Calculated properties

With DFT-r2SCAN, we obtain for the (110) surface of Au4SnSb3 (space group Pm-3m) (ending in half a plane of Au2Sb2 over Au2SnSb) an outward relaxation of surface Au atoms relative to the slab center of -0.01 Å and an outward relaxation of surface Sb atoms relative to the slab center of -0.13 Å.
Calculations on the Bi₃O₂S₃ (118) surface (space group I4/mmm) (terminated by S over Bi, Bi and O₂S₂) with r2SCAN+rVV10 yield an outward relaxation of surface S atoms relative to the slab center of -0.10 Å.